Computed values

gaseous PdCl2 (name: palladium dichloride) was studied in ωB97X-D3(BJ), where its net atomic charge of palladium in the Hirshfeld scheme equals 0.69 e, its net charge on each Cl atom from Hirshfeld population analysis equals -0.35 e, its Hirshfeld spin on Pd equals 1.41 and its Hirshfeld ρ<sub>s</sub> per Cl atom equals 0.29.
An O atom (bonded to 3 Ga and 1 Zn; to 2 Ga and 1 Zn without the defect; 2.95 Å from the defect) at an O vacancy (charge 0; the missing O was bonded to 1 Ga and 3 Zn; nearest metals Zn at 1.5 Å, Zn at 1.6 Å, Zn at 1.9 Å, Ga at 2.6 Å and Zn at 3.1 Å) in amorphous In-Ga-Zn oxide (In:Ga:Zn = 1:3:6) was studied in HSE06 on r²SCAN geometries (remark: such values missed their lab check; a learned potential made the glass; includes a lasting rearrangement of the glass), where its ¹⁷O quadrupolar coupling constant C_Q equals -3.91 MHz.